Formula & Case & Theory & Remark & Result \\
\hline
hydroxyl-terminated wurtzite ZnO(0001) with bridging OH at a surface density of 5.6 nm⁻² & O atom (in HO2; bonded to H and O, and to Zn of the surface; accepting an H bond from O, donating an H bond to O) of reacted H2O2 (split into HO2 (on Zn) and H (on O)), surface coverage 0.92 nm⁻² & HSE06 ΔSCF on r²SCAN+rVV10 geometries & the slab has an unscreened polarization field; the slab's own field lowers the top's lines by roughly 0.2 eV against the substrate's; other products may be lower & core-level O 1s binding energy (from the vacuum level of the adsorbate-free surface, calibrated to one measured line) 535.56 eV; core-level O 1s binding-energy shift (relative to the substrate's own line) 2.45 eV \\
amorphous SiO2 with 4.1 OH per nm² & surface O atom (bonded to Si, and to P of the adsorbate; 0.4 Å below the adsorbate-free surface's top heavy atom; one of 2 alike) beside the adsorbed product of the step O-H* + O-PCl2* → (O)2PCl* + HCl (earlier: PCl3 binds at O-H and loses Cl as HCl), coverage 0.69 per nm² & r²SCAN ΔSCF on r²SCAN+rVV10 geometries & its lab check passed, but had no case like this; one small patch, and a learned potential made the glass; the surface is metastable, as it has a lower form; the product may have lower forms & core-level O 1s binding energy (from the vacuum level of the adsorbate-free surface, calibrated to one measured line) 538.65 eV; core-level O 1s binding-energy shift (relative to the substrate's own line) 0.44 eV; initial-state part of the O 1s shift (relative to the substrate's own line) 0.63 eV; final-state (screening) part of the O 1s shift (relative to the substrate's own line) -0.19 eV \\
(111) facet of In$_2$O$_3$ in the bixbyite structure, hydroxylated to 3.4 bridging OH per nm² & O atom (in C2H5O; bonded to C, and to 2 In of the surface) of the adsorbed product of the step OH* + EtOH → OEt* + H2O, surface coverage 0.56 nm⁻² & r²SCAN ΔSCF on r²SCAN+rVV10 geometries & the product may have lower forms & core-level O 1s binding energy (from the vacuum level of the adsorbate-free surface, calibrated to one measured line) 534.98 eV; core-level O 1s binding-energy shift (relative to the substrate's own line) 1.11 eV; initial-state part of the O 1s shift (relative to the substrate's own line) 0.26 eV; final-state (screening) part of the O 1s shift (relative to the substrate's own line) 0.85 eV \\
clean monoclinic HfO$_2$(-111) slab & O atom (bonded to C; 5.4 Å above the adsorbate-free surface's top heavy atom) of intact adsorbed W(CO)6, surface coverage 0.76 nm⁻² & HSE06 ΔSCF on r²SCAN+rVV10 geometries & its lab check passed, but had no case like this & core-level O 1s binding energy (from the vacuum level of the adsorbate-free surface, calibrated to one measured line) 538.03 eV; core-level O 1s binding-energy shift (relative to the substrate's own line) 2.54 eV \\
surface-hydroxylated m-ZrO$_2$(-111) (4.5 OH_br/nm²) & surface O atom (bonded to H and Zr, and to Zr of the adsorbate; 0.4 Å above the adsorbate-free surface's top heavy atom) beside intact adsorbed ZrCp(NMe2)3, surface coverage 0.75 nm⁻² & r²SCAN ΔSCF on r²SCAN+rVV10 geometries & its lab check passed, but had no case like this; partly dissociated, with a bond stretched by over 18%; a bond of the surface opens & core-level O 1s binding energy (from the vacuum level of the adsorbate-free surface, calibrated to one measured line) 535.91 eV; core-level O 1s binding-energy shift (relative to the substrate's own line) 1.25 eV; initial-state part of the O 1s shift (relative to the substrate's own line) 0.57 eV; final-state (screening) part of the O 1s shift (relative to the substrate's own line) 0.68 eV \\
(0001) surface of AlN with three fluorine atoms for every four outermost aluminum atoms & O atom (bonded to C, and to Al of the surface) of intact adsorbed acetic acid, surface coverage 1.00 nm⁻² & HSE06 ΔSCF on r²SCAN+rVV10 geometries & its lab check passed, but had no case like this; the slab has an unscreened polarization field; the slab's own field lowers the top's lines by roughly 0.55 eV against the substrate's; a bond of the surface opens & core-level O 1s binding energy (from the vacuum level of the adsorbate-free surface, calibrated to one measured line) 540.15 eV \\
hydroxylated anatase TiO$_2$(001) at a terminal OH coverage of 4.7 nm⁻² & surface O atom (bonded to H and Ti, and to Ga of the adsorbate; donating an H bond to O; 0.1 Å below the adsorbate-free surface's top heavy atom) beside intact adsorbed GaMe3, surface coverage 0.78 nm⁻² & HSE06 ΔSCF on r²SCAN+rVV10 geometries & its lab check passed, but had no case like this; the real surface's full reconstruction is left out & core-level O 1s binding energy (from the vacuum level of the adsorbate-free surface, calibrated to one measured line) 536.55 eV; core-level O 1s binding-energy shift (relative to the substrate's own line) 0.80 eV \\
hydroxylated (0001) surface of hexagonal La$_2$O$_3$ with 10.0 OH groups per nm² & surface O atom (bonded to H and La, and to Hf of the adsorbate; donating an H bond to O; 0.2 Å above the adsorbate-free surface's top heavy atom) beside the adsorbed product of the step O-Hf(C5H5)(NMe2)2* + H2O → O-Hf(C5H5)(NMe2)(OH)* + HNMe2 (earlier: HfCp(NMe2)3 binds at O-H and loses NMe2 as HNMe2), surface coverage 0.83 nm⁻² & HSE06 ΔSCF on r²SCAN+rVV10 geometries & its lab check passed, but had no case like this; one of several forms of this termination; the surface is metastable, as it has a lower form; the product may have lower forms; a little less sure, as it converged slowly & core-level O 1s binding energy (from the vacuum level of the adsorbate-free surface, calibrated to one measured line) 534.42 eV \\
amorphous SiO2 between W(110) electrodes with 1.8 more O per nm² & O atom (bonded to 1 Si at 1.60 Å and 1 La at 2.20 Å with an angle of 137°; bonded to the added La; 4.5 Å into the amorphous SiO2 from the electrode's outer plane) at La on Si's site (3.0 Å into the amorphous SiO2 from the electrode's outer plane) in a stack & PBEsol ΔSCF on r²SCAN geometries & atoms' shifts narrowly missed their lab check; one small model of the interface; the stack has a lower, rebuilt form; includes a wider rearrangement of the stack; atoms move off their sites; the oxide's binding energies are probably too high & core-level O 1s binding energy (from the Fermi level, calibrated to one measured line) 530.81 eV \\
uncovered (100) face of copper & O atom (bonded to Mo, and to Cu of the surface) of intact adsorbed MoO2Cl2, surface coverage 0.99 nm⁻² & RPBE ΔSCF on r²SCAN+rVV10 geometries & its lab check passed, but had no case like this; at best metastable, as a reacted form is lower & core-level O 1s binding energy (from the Fermi level, calibrated to one measured line) 530.39 eV \\
amorphous InGaZnO$_4$ surface with OH at an areal density of 6.9 nm⁻² & surface O atom (bonded to H and Ga, and to Zn of the adsorbate; donating an H bond to O; level with the adsorbate-free surface's top heavy atom) beside intact adsorbed ZnEt2, surface coverage 0.43 nm⁻² & r²SCAN ΔSCF on r²SCAN+rVV10 geometries & its lab check passed, but had no case like this; one small patch, and a learned potential made the glass; the surface is metastable, as it has a lower form & core-level O 1s binding energy (from the vacuum level of the adsorbate-free surface, calibrated to one measured line) 536.72 eV; core-level O 1s binding-energy shift (relative to the substrate's own line) 2.17 eV; initial-state part of the O 1s shift (relative to the substrate's own line) 0.85 eV; final-state (screening) part of the O 1s shift (relative to the substrate's own line) 1.32 eV \\
hydroxylated β-Ga$_2$O$_3$(010) surface with 5.8 terminal and 5.8 bridging OH groups per nm² & surface O atom (bonded to H and Ga, and to Ga of the adsorbate; 0.3 Å below the adsorbate-free surface's top heavy atom; one of 2 alike) beside the adsorbed product of the step O-GaMe2* → O-Ga(CH2)* + CH4 (earlier: GaMe3 binds at O-H and loses Me as CH4), surface coverage 0.73 nm⁻² & PBEsol ΔSCF on r²SCAN+rVV10 geometries & its lab check passed, but had no case like this; the product may have lower forms & core-level O 1s binding energy (from the vacuum level of the adsorbate-free surface, calibrated to one measured line) 537.63 eV; core-level O 1s binding-energy shift (relative to the substrate's own line) 1.86 eV \\
Si0.5Ge0.5(100), with OH on each dimer's Si and H on its Ge, on alternate sides of the row & surface O atom (bonded to H, and to Si of the adsorbate; accepting an H bond from O; 1.4 Å above the adsorbate-free surface's top heavy atom) beside reacted Si2H6 (split into SiH3 (on Si) and H4OSi (with OH from the slab, with no bond to the surface)), coverage 0.82 per nm² & PBEsol ΔSCF on r²SCAN+rVV10 geometries & its lab check passed, but had no case like this; one random arrangement of the alloy; other products may be lower & core-level O 1s binding energy (from the vacuum level of the adsorbate-free surface, calibrated to one measured line) 537.35 eV \\
hydroxylated (1-102)-oriented α-Al$_2$O$_3$ slab with 4.1 singly coordinated and 4.1 bridging OH groups per nm² & surface O atom (bonded to 3 Al, and to Al of the adsorbate; 1.2 Å below the adsorbate-free surface's top heavy atom) beside reacted AlMe3 (split into C2H6Al (on Al and O) and CH3 (on Al)), surface coverage 0.82 nm⁻² & r²SCAN ΔSCF on r²SCAN+rVV10 geometries & its lab check passed, but had no case like this; other products may be lower & core-level O 1s binding energy (from the vacuum level of the adsorbate-free surface, calibrated to one measured line) 536.13 eV; core-level O 1s binding-energy shift (relative to the substrate's own line) 0.31 eV; initial-state part of the O 1s shift (relative to the substrate's own line) 0.39 eV; final-state (screening) part of the O 1s shift (relative to the substrate's own line) -0.08 eV \\
OH- and NH-covered beta-phase Si$_3$N$_4$(0001) (6.0 and 6.0 per nm², respectively) & surface O atom (bonded to Si, and to B of the adsorbate; accepting 2 H bonds from N; 0.1 Å below the adsorbate-free surface's top heavy atom) beside intact adsorbed BCl3, surface coverage 0.67 nm⁻² & r²SCAN ΔSCF on r²SCAN+rVV10 geometries & its lab check passed, but had no case like this; the surface is metastable, as it has a lower form; a bond of the surface opens & core-level O 1s binding energy (from the vacuum level of the adsorbate-free surface, calibrated to one measured line) 537.27 eV \\
clean MgO(100) slab & surface O atom (bonded to 4 Mg, and to Hf of the adsorbate; 0.4 Å above the adsorbate-free surface's top heavy atom) beside intact adsorbed Hf(NEtMe)4, surface coverage 0.71 nm⁻² & PBEsol ΔSCF on r²SCAN+rVV10 geometries & its lab check passed, but had no case like this & core-level O 1s binding energy (from the vacuum level of the adsorbate-free surface, calibrated to one measured line) 534.18 eV; core-level O 1s binding-energy shift (relative to the substrate's own line) 0.14 eV \\